Computed values

compound & case & theory & Al–O distance for the bond formed in the reaction, in the product [Å] & C–O distance for the bond formed in the reaction, in the product [Å] \\
\hline
hydroxylated (101) surface of α-cristobalite SiO$_{2}$, 4.9 OH nm⁻², all single silanols & reaction O-AlMe2* + N2O → O-AlMe(OMe)* + N2 (oxidant's insertion; following O-H* + AlMe3 → O-AlMe2* + CH4; the grafted Al is bonded to one O and one OH of the surface), 1.63 nm² cell & r²SCAN+rVV10 & 1.74 & 1.42 \\
hydroxylated α-Al$_{2}$O$_{3}$(0001) with 15.3 bridging OH/nm² & reaction O-AlMe2* + O3 → O-AlMe(OOOMe)* (oxidant's insertion; following O-H* + AlMe3 → O-AlMe2* + CH4; the grafted Al is bonded to one O and one OH of the surface), 1.37 nm² cell & r²SCAN+rVV10 & 1.82 & 1.42 \\